tetragonal CsO<sub>2</sub>, rubidium on the cesium site, site fraction 1/8 / PBEsol / ΔE<sub>sub</sub> 0.18 eV
Fe<sub>2</sub>Co(010) surface (space group Fmmm), 6.0-Å-thick slab / PBEsol / magnetic moment 2.35 μB/atom
rock-salt HfC(110) surface (space group Fm-3m), 9.7-Å-thick slab / LDA / density of states within about 0.2 eV of the Fermi energy 0.322 states/eV per atom
ordered Zr<sub>0.5</sub>Ti<sub>0.5</sub>Ge (space group P-6m2) / PBE / formation enthalpy -0.61 eV per atom